First-principles data

1. C40 Si2V, monocrystalline with (0001) top facet, current flow in the plane of that facet and normal to [11-20], zero surface specularity: r²SCAN + a Boltzmann size-effect model (remark: not checked against measurements; its bulk resistivity comes from a calculation that missed its lab check) resistivity at 295 K for a film thickness of 5 nm 83.0 μΩ·cm, resistivity at 295 K for a film thickness of 10 nm 76.6 μΩ·cm, resistivity at 295 K for a film thickness of 20 nm 73.1 μΩ·cm
2. S_Co substitutional defect at the coincidence-site interface of CoAl(110) and cubic (3C) SiC(111) with Si termination, A = 0.90 nm² per solute, coincidence lattice of 8:11 surface meshes, azimuthal rotation 12.4°, SiC strained by 3.1% and -3.3%: DFT-r2SCAN (remark: not checked against measurements; an idealized interface, with no sites tried inside the SiC; the host has moments that may be an artifact; the interface was relaxed in a higher electronic state) E_seg,min (from a substitutional site in bulk CoAl, negative if bound) -3.18 eV